First-principles data

crystal  space group  method  mass density [g cm⁻³]  decomposition energy ΔEd (compound minus competing phases) [meV atom⁻¹]  cohesion energy [eV atom⁻¹]
Cu2Ni7O9  I4/mmm  r²SCAN  6.88  46  4.69